Simulation summary

Q: What does DD-PBE0 on HSE06 geometries give for a complex of Si-site P and Si-site Mg in 4H-silicon carbide [P6<sub>3</sub>mc] (4H phase, net charge +1, total spin 1, both on silicon k sites, approximate point group C1)?
A: The spin population summed over all C atoms is 1.82 electrons, the spin population summed over all Mg atoms is 0.10 electrons, the spin population summed over all P atoms is 0.00 electrons and the spin population summed over all Si atoms is 0.08 electrons.